Simulation summary

PBEsol predicts that hafnium titanium oxide (Hf₃TiO₈) (P4̄m2, #115) (at a pressure of 12 GPa) has a theoretical band-gap energy of 2.33 eV.